r²SCAN run on Y₅Pb₃ [P6₃/mcm], +3% biaxial strain in the (10-10) plane finished: density of electronic states g(E) within roughly 0.4 eV on either side of the Fermi level = 0.586 states/eV per atom, strain energy per atom = 19.63 meV atom⁻¹, mean in-plane normal stress in the tension-positive convention = 3.423 GPa
GGA-PBE run on Ti₄SiC [Imma] finished: density of electronic states g(E) within roughly 0.4 eV on either side of the Fermi level = 0.854 states/eV per atom